Computed values

formula  space group  functional  remark  result  expt.
TiCaF5  #15  hybrid DFT (HSE06)  -  calculated smallest valence-to-conduction band separation at the same k-point 3.33 eV  -
Al2Zn6Ba  #166  DFT (r2SCAN)  -  magnetic moment per atom 0.0 Bohr magnetons per atom  -
scheelite-type barium tungstate  #88  r2SCAN+rVV10  -  formation energy from the elements -2.9 eV/atom  formation enthalpy = -407.7 kcal/mol (298 K)
AuLuO2  #194  hybrid DFT (HSE06)  -  cell volume per atom 16 Å3/atom  -
ScSmRb2Te4  #166  r2SCAN+rVV10  4f moments left out  magnetic moment per atom 0.0 Bohr magnetons per atom  -
SnTlCsSe3  #2  r2SCAN+rVV10  -  calculated density 5.05 g/cm³; E_coh 3.20 eV/atom  -
Pd2HgLi2O4  #12  DFT (r2SCAN)  -  formation energy from the elements -1.0 eV/atom  -
CdTi3C2  #194  DFT (r2SCAN)  -  compression modulus 148 GPa  -
Mn3B10  #10  DFT (r2SCAN)  -  formation energy from the elements -0.2 eV/atom  -
Nd2MnMoO6  P21/c  r2SCAN+U  -  calculated density 6.88 g/cm³; energy above the convex hull of competing phases 12 meV per atom  -
SbONCl8  #5  r2SCAN+D4  -  magnetic moment per atom 0.0 Bohr magnetons per atom  -
monoclinic CuF2  P21/c  DFT (r2SCAN)  -  calculated density 4.90 g/cm³; E_coh 3.72 eV/atom  density = 4.85 g/cm³, cohesive energy = 3.55 eV per atom (heats of formation)